DFT results

[r²SCAN with HSE06 band edges] monoclinic Cu2CdSnSe3S (space group Cm, no. 8), H(i) defect: donor level (+1/0) above Ev = 0.73 eV, donor level (+1/0) below Ec = 0.01 eV
[DFT-r2SCAN] sapphire (alumina), (Y(Al)–O(i)) defect complex: double donor level (+2/+1) above Ev = -0.37 eV, donor level (+1/0) above Ev = 0.60 eV
[DFT-HSE06] orthorhombic HgCdS2 (mercury cadmium sulfide) (space group Pmn21, no. 31), Sm(Hg) defect (remark: 4f levels left out): donor level (+1/0) above Ev = 1.24 eV, donor level (+1/0) below Ec = 0.00 eV
[DFT-HSE06] tetragonal Cu2InGaS4 (copper indium gallium sulfide) (space group I-4, no. 82), Cu(In) defect: acceptor level (0/-1) above Ev = 0.28 eV, acceptor level (0/-1) below Ec = 1.39 eV, double acceptor level (-1/-2) above Ev = 1.03 eV, double acceptor level (-1/-2) below Ec = 0.65 eV
[DD-RSH-CAM] rhombohedral indium gallium zinc oxide (space group R3m, no. 160), K(i) defect: donor level (+1/0) above Ev = 4.44 eV, donor level (+1/0) below Ec = 0.03 eV
[r²SCAN+rVV10 with HSE06 band edges] massicot (lead(II) oxide), C(O) defect: transition level (+4/+3) above Ev = 0.58 eV, transition level (+4/+3) below Ec = 2.38 eV, double acceptor level (-1/-2) above Ev = 2.02 eV, double acceptor level (-1/-2) below Ec = 0.93 eV
[PBE0] monoclinic hafnium oxide (space group P21/c, no. 14), (W(Hf)–H(i)) defect complex (remark: some electrons of W_Hf–H_i(-2) may be the host's own; some electrons of W_Hf–H_i(-3) may be the host's own): triple acceptor level (-2/-3) above Ev = 5.60 eV
[r²SCAN with HSE06 band edges] low cordierite Al4Mg2Si5O18, samarium substituting for magnesium (remark: 4f levels left out): donor level (+1/0) above Ev = 5.56 eV, donor level (+1/0) below Ec = 1.16 eV
[r²SCAN+rVV10 with HSE06 band edges] tetragonal InGaAs2 (indium gallium arsenide) (space group I-42d, no. 122), O(As) defect (remark: further charges may be stable): transition level (+1/-1) above Ev = 0.63 eV, transition level (+1/-1) below Ec = 0.23 eV
[DFT-HSE06] cubic InGa7As8 (indium gallium arsenide) (space group F-43m, no. 216), Mg(In) defect: acceptor level (0/-1) above Ev = 0.03 eV, acceptor level (0/-1) below Ec = 1.02 eV
[DD-RSH-CAM] BaAu2SnS4 (space group C2221), Au on Ba's site: acceptor level (0/-1) above Ev = 0.34 eV, acceptor level (0/-1) below Ec = 1.48 eV
[r²SCAN with HSE06 band edges] chalcopyrite MgSiP2 (space group I-42d), Al on Mg's site (remark: further charges may be stable): donor level (+1/0) above Ev = 1.95 eV, donor level (+1/0) below Ec = 0.05 eV